- Pd₆VTiSc₄ (C2/m, no. 12): r²SCAN (remark: doubtful) lattice constant a 8.968 Å, unit cell dimension b 6.709 Å, c lattice constant 7.156 Å, mass per unit volume 7.434 g/cm^3, average distance from each atom to its closest neighbor 2.734 Å, angle between the a and c axes of the conventional cell 107.9 °
- PbGe8Si3 (P3m1), at 2 GPa: PET-OMAD-S (machine-learned potential) cell volume per atom 22.6 Å³/atom
- AlNb₂Hf (P4/mmm, no. 123): r2SCAN+SOC cell volume per atom 18.4 Å³/atom
- Zr2SSe3 (P-3m1): BEEF-vdW (remark: without LO-TO splitting) highest optical phonon frequency at Γ 298 cm^-1
- MoN₂F₄ (P-1, no. 2), under 2 GPa pressure: rVV10 lowest optical phonon frequency at Γ (imaginary shown as negative) 34.56 cm^-1
- PtZn₂SrGe (I4mm, no. 107): r2SCAN+SOC density of states N(E) averaged over approximately EF ± 0.2 eV 0.361 states/eV per atom
- AlAuPt₂ (P4/mmm, no. 123): MACE-MPA-0 (machine-learned potential) (remark: without LO-TO splitting) highest optical phonon frequency at Γ 179 cm^-1
- chalcopyrite cadmium germanium phosphide (I-42d, no. 122), biaxially strained by +1% in the (001) plane, cell otherwise fixed: HSE06 (remark: without LO-TO splitting) highest optical phonon frequency at Γ 383 cm^-1
- Cu₂SiO₃ (Cmc2₁, no. 36), -0.8% (100) biaxial strain: r2SCAN+D3(BJ) (remark: without LO-TO splitting) highest optical phonon frequency at Γ 1173 cm^-1
- lutetium niobate (P2/c, no. 13): r2SCAN+D3(BJ) highest Γ-point phonon frequency of the simulation cell 810.3 cm^-1
- Co₈Lu₃Yb (P-4m2, no. 115): HSE06 (remark: doubtful: it includes the strain energy of another functional's geometry) energy of mixing ΔE_mix (reference states: YbCo₂ and LuCo₂, both in space group Fd-3m) -7.257 meV per atom
- Sn3GeS2Se6 (P3m1), -1.2% uniaxial strain along [1-100]: r2SCAN+D3(BJ) theoretical lowest direct bandgap 0.663 eV